DFT results

Crystal	Symmetry	System	Theory	Remark	Result
SiO2 on Si(001)	-	O atom (bonded to 2 Si at 1.63 Å with an angle of 128°; 1.5 Å from the defect's centre; 1.8 Å into the amorphous SiO2 from the interface) at a regular Si-Si bond with added 2 F (charge 0; 1.1 Å into the amorphous SiO2 from the interface) in a stack	r²SCAN ΔSCF on HSE06 geometries	atoms' shifts narrowly missed their lab check; one small model of the interface; atoms move off their sites	defect-induced shift in the O 1s binding energy of the same atom 0.15 eV
hydroxylated monoclinic HfO2(-111), with 2.3 terminal OH, 2.3 bridging OH and 2.3 H2O per nm²	-	O atom (in C5HF6O2; bonded to C; accepting 2 H bonds from O) of reacted hexafluoroacetylacetone (enol) (split into C5HF6O2 (on Hf) and H (on O)), coverage 0.76 per nm²	HSE06 ΔSCF on r²SCAN+rVV10 geometries	not checked against measurements; other products may be lower	core-level O 1s binding-energy shift relative to O bonded to C in gaseous Hhfac -2.11 eV
amorphous In2O3	-	O atom (neighbours In at 2.08 Å (which has 5 O), In at 2.20 Å (6 O), In at 2.29 Å (5 O), In at 2.45 Å (6 O); 2.32 Å from the defect) at an O vacancy (charge +2; the missing O was bonded to 4 In; nearest metals In at 2.5 Å, In at 2.5 Å, In at 2.5 Å, In at 2.7 Å and In at 3.5 Å)	LAK ΔSCF on r²SCAN geometries	not checked against measurements; a learned potential made the glass; without the cell's charged background, about 0.2 eV higher per unit of positive charge	O 1s core-level binding energy shift relative to the O average in the defect-free film 0.10 eV
amorphous Al2O3 between TiN(001) electrodes	-	O atom (bonded to 3 Al at 1.77 to 1.88 Å; 2.4 Å from the defect's centre; 3.7 Å into the amorphous Al2O3 from the electrode's outer plane) at an O vacancy (2.2 Å into the amorphous Al2O3 from the electrode's outer plane) in a stack	LAK ΔSCF on r²SCAN geometries	atoms' shifts narrowly missed their lab check; one small model of the interface; the stack has a lower, rebuilt form; the shift's zero is unsure by a few tenths of an eV	O 1s XPS chemical shift from the mean binding energy 3–5.5 Å from the metal electrode in defect-free amorphous Al₂O₃ -0.08 eV
amorphous In-Zn mixed oxide with a molar In-to-Zn ratio of 5:1	-	O atom (neighbours In at 2.10 Å (which has 5 O), In at 2.22 Å (6 O), In at 2.28 Å (6 O), In at 2.31 Å (5 O); 2.45 Å from the defect) at an O vacancy holding one H (charge +1; as H on metal; the missing O was bonded to 3 In and 1 Zn; nearest metals In at 1.8 Å, In at 2.0 Å, Zn at 2.2 Å, In at 2.4 Å and In at 3.4 Å)	r²SCAN ΔSCF	not checked against measurements; a learned potential made the glass; includes a lasting rearrangement of the glass; without the cell's charged background, about 0.2 eV higher per unit of positive charge	O 1s core-level binding energy shift relative to the O average in the defect-free film 0.02 eV
amorphous Al₂O₃ film on amorphous InGaZn₄O₇	-	O atom (bonded to 2 Al at 1.77 to 1.79 Å and 1 In at 2.09 Å; bonded to the added In; 0.1 Å into the amorphous Al2O3 from the interface) at In on Al's site (charge 0; 0.9 Å into the amorphous Al2O3 from the interface) in a stack	r²SCAN ΔSCF on HSE06 geometries	atoms' shifts narrowly missed their lab check; one small model of the interface	EB − ⟨EB⟩ for O 1s (average taken inside the amorphous Al₂O₃ without the defect) 0.60 eV
SiO₂ on (11-20) 4H-SiC	-	O atom (bonded to 1 C at 1.45 Å and 1 Si at 1.68 Å with an angle of 118°; 2.3 Å from the defect's centre; 0.5 Å into the amorphous SiO2 from the interface) at an O vacancy (charge 0; 0.6 Å into the amorphous SiO2 from the interface) in a stack	HSE06 ΔSCF	atoms' shifts narrowly missed their lab check; one small model of the interface	EB − ⟨EB⟩ for O 1s (average taken inside the amorphous SiO₂ without the defect) -0.94 eV
amorphous Ga-Zn mixed oxide with a molar Ga-to-Zn ratio of 2:1	-	O atom (neighbours Ga at 1.85 Å (which has 4 O), Ga at 1.92 Å (4 O), Zn at 1.95 Å (3 O); 1.98 Å from the defect) at an O vacancy (charge +2; the missing O was bonded to 2 Ga and 1 Zn; nearest metals Ga at 2.3 Å, Zn at 2.3 Å, Ga at 2.4 Å, Ga at 3.1 Å and Ga at 3.4 Å)	LAK ΔSCF on r²SCAN geometries	not checked against measurements; a learned potential made the glass; without the cell's charged background, about 0.2 eV higher per unit of positive charge	O 1s core-level binding energy shift relative to the O average in the defect-free film 0.46 eV
W(110)/m-HfO₂(010)/W(110) stack with 5.6 extra O atoms per nm²	-	O atom (bonded to 3 Hf at 2.04 to 2.09 Å; 3.0 Å from the defect's centre; 4.4 Å into the monoclinic HfO2(010) from the electrode's outer plane) at Si on Hf's site (2.0 Å into the monoclinic HfO2(010) from the electrode's outer plane) in a stack	r²SCAN ΔSCF	atoms' shifts narrowly missed their lab check; one small model of the interface; includes a wider rearrangement of the stack; the shift's zero is unsure by a few tenths of an eV	O 1s XPS chemical shift relative to the average binding energy 3–5.5 Å from the metal electrode in defect-free monoclinic HfO₂(010) -0.29 eV
amorphous In-Ga mixed oxide with a molar In-to-Ga ratio of 2:1	-	O atom (neighbours Ga at 1.84 Å (which has 3 O), In at 2.09 Å (5 O), In at 2.13 Å (6 O); 3.39 Å from the defect) at an O vacancy holding one H (charge -1; as H on metal; the missing O was bonded to 2 In and 2 Ga; nearest metals In at 1.9 Å, Ga at 1.9 Å, Ga at 2.1 Å, In at 2.6 Å and Ga at 3.5 Å)	HSE06 ΔSCF on r²SCAN geometries	not checked against measurements; a learned potential made the glass; metals trap two of the electrons, and in HSE06 such forms are almost never as stable as charge +1; without the cell's charged background, about 0.2 eV higher per unit of positive charge	O 1s core-level binding energy shift relative to the O average in the defect-free film -0.05 eV
cubic MgO	Fm-3m, cubic	Pb at the Mg position (PbMg), charge 0, atom: O with 5 Mg at 1.95 to 2.16 Å and 1 Pb at 2.34 Å, 2.3 Å from the defect	PBEsol ΔSCF on r²SCAN geometries	such values missed their lab check	ΔBE(O 1s) vs. defect-free bulk -0.51 eV
m-HfO₂(010) between Pt(111) electrodes	-	O atom (bonded to 3 Hf at 2.03 to 2.16 Å; 0.5 Å from the defect's centre; 3.7 Å into the monoclinic HfO2(010) from the electrode's outer plane) at an O vacancy (4.1 Å into the monoclinic HfO2(010) from the electrode's outer plane) in a stack	r²SCAN ΔSCF	atoms' shifts narrowly missed their lab check; one small model of the interface; atoms move off their sites; the defect has rebonded away from its first site; the shift's zero is unsure by a few tenths of an eV	O 1s XPS chemical shift relative to the average binding energy 3–5.5 Å from the metal electrode in defect-free monoclinic HfO₂(010) 0.10 eV